First-principles data

CaSn2Ge(SO4)6 (R3, No. 146) was studied in r²SCANh, where its net spin moment equals 0.0 Bohr magnetons per atom.
Li4MgO3 (321) (Ibca, No. 73) was studied in r2SCAN meta-GGA (remark: on (321), nearest to Li and O), where its DFT-r2SCAN reaction barrier for H2 dissociation starting from the free molecule and clean surface equals 0.27 eV, its H2 dissociation barrier relative to the adsorbed molecule at the r2SCAN level equals 0.34 eV and its E_TS for H2 dissociation in r2SCAN equals 0.27 eV.
Within r2SCAN meta-GGA, Zn(OH)F (Cmc21) is found to have a ρ_calc of 4.24 g/cc, an energy above the lowest-energy combination of other phases of 39 meV/atom and a cohesive energy of 3.66 eV per atom.
Within r2SCAN meta-GGA, the (012) surface of Ir2Si (Pnma) is found to have an electron work function of 5.1 eV.
The (20-21) surface of CuBe3 (P63/mmc) was studied in r2SCAN meta-GGA, where its electron work function equals 5.0 eV.
Within HSE06 hybrid DFT, Mg3WN4 (Cm, No. 8) is found to have a volume per atom of 13 Å³ per atom.
GaAl2Si2As3 (Pmn21, No. 31) was studied in r2SCAN meta-GGA, where its E_form equals -0.4 eV per atom.
NbCu3Po4 (P-43m, No. 215) was studied in r2SCAN meta-GGA, where its volume per atom equals 28 Å³ per atom.
cubic dilithium sulfide was studied in r²SCAN+rVV10, where its net spin moment equals 0.0 Bohr magnetons per atom.
Within r2SCAN meta-GGA, Cs2AuSi (210) (I-42m, No. 121) (remark: perhaps lowered by a distortion) is found to have a specific surface energy of 0.1 J/m².
Within r²SCANh, Ga16BiAs15 (P3m1, No. 156) is found to have an E_form of -0.4 eV per atom.
ScPd2Sb (Fm-3m) was studied in r2SCAN meta-GGA, where its E_form equals -0.8 eV per atom.
Within GGA-PBEsol, Sr2YS3 (I4/mmm, No. 139) is found to have a net spin moment of 0.0 Bohr magnetons per atom.
RbCl·H2O (Pmm2, No. 25) was studied in r²SCAN+rVV10, where its volume per atom equals 20 Å³ per atom.
Within r²SCAN+rVV10, LaBi14TcO8Se16 (P4mm, No. 99) (remark: the magnetic order is undecided) is found to have a maximum local magnetic moment of 2.21 μB and a saturation magnetization of 0.05 T.
Within DFT-LDA, the (111) surface of ScGe2 (scandium digermanide) (Cmcm, No. 63) is found to have a specific surface energy of 1.2 J/m².
Within GGA-PBEsol, the (010) surface of Cs2RuRh3Sb4 (C222) is found to have a specific surface energy of 0.3 J/m².
Within r2SCAN meta-GGA, Zn15GeS16 (I-43m, No. 217) is found to have a net spin moment of 0.0 Bohr magnetons per atom.
Within r²SCAN+rVV10, corundum-type Mg4Ta2O9 (0001) (P-3c1, No. 165) (remark: about 1.7 eV more on a face of like energy) is found to have a semilocal electron affinity χ = E_vac − E_C of 0.94 eV and an IE (semilocal DFT) of 5.75 eV.
Cd3(SH)S2Cl (Pmn21, No. 31) was studied in HSE06 hybrid DFT, where its calculated band gap equals 2.9 eV.
Within r²SCAN+U, CaCrO3 (Pnma) is found to have an E_form of -2.6 eV per atom.
Zn2BPN4 (Pc, No. 7) was studied in r2SCAN meta-GGA, where its ρ_calc equals 5.27 g/cc, its energy above the lowest-energy combination of other phases equals 89 meV/atom and its cohesive energy equals 4.62 eV per atom.
Zr4Ni2O (Fd-3m, No. 227) was studied in r²SCAN, with faces that a learned potential relaxed and DFT didn't, where its formation energy of a 5 nm nanoparticle from MLIP-relaxed slabs (no DFT relaxation) equals -0.826 eV per atom.
FeAlCrO4 (P4122, No. 91) was studied in r2SCAN meta-GGA, where its ρ_calc equals 4.75 g/cc, its energy above the lowest-energy combination of other phases equals 60 meV/atom and its cohesive energy equals 5.70 eV per atom.